Calculated properties

We ran r²SCAN on copper gallium aluminum telluride (Cu₂GaAlTe₄) in I-4 and found that its magnetization M is 0.00 μB/atom. When Mn₂Rh₄PtAlB₂ in Pmc2₁ is calculated with r²SCAN, the maximum local magnetic moment is 4.20 μ_B, the net magnetization is 0.00 T, the absolute value of the spin polarization at E_F is 0.0 % and the energy by which FM order is favored over the best competing order is -11 meV per magnetic atom. When intermetallic Li₉Mg₃Ir₄ in P-43m (no spin) is calculated with r²SCAN, the volume is 14.2 Å3/atom. We ran r2SCAN+U on actinium cobalt manganese oxide (Ac₂CoMnO₆) in P-1 and found that its calculated electronic band gap is 1.30 eV. We ran r2SCAN+rVV10 on CsTl4I5 in I4/m and found that its density is 5.88 g/cc, its formation energy with respect to competing phases is 39 meV atom⁻¹ and its crystal binding energy relative to isolated atoms is 2.65 eV/atom. We ran r²SCAN on Li2NiGa in F-43m and found that its density is 4.77 g/cc, its crystal binding energy relative to isolated atoms is 2.92 eV/atom and its total DOS at the Fermi energy is 0.43 per eV per atom. When Ba₅Mn₃As₂F₁₀ in P4mm is calculated with r2SCAN+U, the volume is 19.0 Å3/atom. When potassium gold telluride (KAuTe) in P6₃/mmc is calculated with r²SCAN, the density is 6.43 g/cc, the formation energy with respect to competing phases is -53 meV atom⁻¹ and the total DOS at the Fermi energy is 0.02 per eV per atom. We ran HSE06 on CdI2-type SiS₂ in P-3m1 and found that its calculated direct gap E_g^dir is 2.85 eV. We ran r²SCAN on GaTaO4 in P21212 and found that its formation energy per atom is -2.64 eV/atom. When strontium calcium rhodium hydride (SrCaRhH₅) in Imm2 is calculated with DD-r2SCANH with spin-orbit coupling, the DD-r2SCANH minimum direct gap minus fundamental gap is 0.04 eV. When Ni7O8 in P4/mmm is calculated with r2SCAN+U, the maximum local magnetic moment is 1.66 μ_B, the net magnetization is 0.00 T, the absolute value of the spin polarization at E_F is 0.0 % and the energy by which FM order is favored over the best competing order is -46.5 meV per magnetic atom. When EuMgF4 in Cmc21 is calculated with GGA-PBE, the density is 4.98 g/cc, the formation energy with respect to competing phases is 25 meV atom⁻¹ and the crystal binding energy relative to isolated atoms is 4.96 eV/atom. When EuMgF4 (Cmcm) is measured, the density is 5.21 g/cm³ (X-ray density, X-ray powder diffraction). When Rb₅S₂Cl in P2₁/c is calculated with a fit to the RPA's screening (on r2SCAN's bands), the range-separation parameter μ is 1.17 Å⁻¹. We ran r2SCAN+U on manganese niobium oxide (MnNb₂O₆) in P4₂/mnm and found that its magnetization M is 0.00 μB/atom. When actinium iron chromium oxide (Ac₂FeCrO₆) in R-3 is calculated with r2SCANh, the calculated direct gap E_g^dir is 2.66 eV and the density is 8.83 g/cc. We ran r2SCAN+D4 on GeTe in Pnma and found that its density is 5.91 g/cc. Measurements on GeTe (R3m) find a density of 6.17 g/cm³ (single crystal, 298 K). We ran r2SCAN+rVV10 on KNiP in P4/nmm and found that its formation energy per atom is -0.49 eV/atom. We ran r2SCAN+U on lanthanum manganese rhodium oxide (La₂MnRhO₆) in P2₁/c and found that its formation energy per atom is -2.73 eV/atom. When CaBi₃O₄Cl₃ in I4mm is calculated with r2SCAN+rVV10, the magnetization M is 0.00 μB/atom. When gadolinium gallium nitride (Gd₃GaN) in Pm-3m is calculated with r²SCAN, the density is 8.33 g/cc, the formation energy with respect to competing phases is -9 meV atom⁻¹, the crystal binding energy relative to isolated atoms is 4.95 eV/atom and the total DOS at the Fermi energy is 0.31 per eV per atom. When intermetallic TbMg₆ in R-3m is calculated with GGA-PBE (remark: 4f levels left out), the calculated electronic band gap is 0.00 eV. When cobalt aluminum silicide (Co₃Al₂Si₂) in Cmmm is calculated with r²SCAN, the maximum local magnetic moment is 0.31 μ_B, the net magnetization is 0.07 T, the absolute value of the spin polarization at E_F is 15 % and the energy by which FM order is favored over the best competing order is 6 meV per magnetic atom. When lithium beryllium phosphide (LiBeP) in P4/nmm is calculated with HSE06, the formation energy per atom is -0.66 eV/atom.